Calculated properties

* orthorhombic ZrCu2Ag3 intermetallic (Imm2, orthorhombic): MACE-MPA-0 (machine-learned potential) bulk modulus 115 GPa